Computed values

Ba3Mg2Zn (P4/mmm), neutral Ba-on-Mg antisite, 24-atom cell by r2SCAN+SOC -> density of states within about 0.4 eV of the Fermi energy 0.908 states/eV per atom
scheelite LiYF4, (001) facet, film thickness 13.3 Å by HISS (remark: doubtful: it includes the strain energy of another functional's geometry) -> surface energy 0.76 J m-2
MoCo8 (I4/mmm, tetragonal) by PBEsol -> density of states within about 0.4 eV of the Fermi energy 1.286 states/eV per atom, degree of spin polarisation around E_F -42.19 %, highest spin magnetic moment among all atomic sites 1.304 μB
Sc2PBi (R-3m, rhombohedral), (11-20) facet, film thickness 7.6 Å by HSE06 -> computed band gap 0.00 eV
AgF (P63/mmc, hexagonal), (10-10) facet, film thickness 10.6 Å by PBEsol -> work function φ 5.59 eV
Ti6PtSn2 (P-62m, hexagonal), Cd incorporated on the Sn sublattice (Cd_{Sn}), 1-in-6 replacement by LDA (remark: doubtful: it includes the strain energy of another functional's geometry) -> substitution energy E_sub 1.49 eV
Sc3Zr (P4/mmm, tetragonal), (110) facet, film thickness 11.3 Å by vdW-DF2 (remark: doubtful: it includes the strain energy of another functional's geometry) -> surface energy 1.12 J m-2
WSTe (F-43m), Br substituting for S, 1 in 16 by vdW-DF2 (remark: doubtful: it includes the strain energy of another functional's geometry) -> substitution energy E_sub 0.99 eV
KAcSeTe (R3m, rhombohedral), (11-20) facet, film thickness 9.3 Å by r2SCAN -> CBM depth below vacuum 2.06 eV
ScBi2S4Cl (C2/m, monoclinic), (010) facet, film thickness 7.8 Å by r2SCAN -> CBM depth below vacuum 4.45 eV
CaPtSi (Pnma, orthorhombic), (010) facet, film thickness 6.5 Å by r2SCAN -> computed band gap 0.00 eV
VNiGa (P63/mmc, hexagonal), (11-20) facet, film thickness 6.2 Å by PBEsol -> surface energy 2.03 J m-2
Mg5Sb (Cmmm, orthorhombic), (100) facet, film thickness 6.6 Å by HSE06 -> density of states within about 0.2 eV of the Fermi energy 0.378 states/eV per atom
ScPd9Ag2 (P4/mmm, tetragonal), Cu incorporated on the Ag sublattice (Cu_{Ag}), 1-in-8 replacement by r2SCAN -> substitution energy E_sub -0.01 eV
Sc6Zr2O (C2/m), (100) surface, 11.6 Å film by LDA (remark: doubtful: it includes the strain energy of another functional's geometry) -> surface energy 1.49 J m-2
BaCuBi (I41md, tetragonal), (110) facet, film thickness 6.6 Å by PBEsol -> CBM depth below vacuum 3.02 eV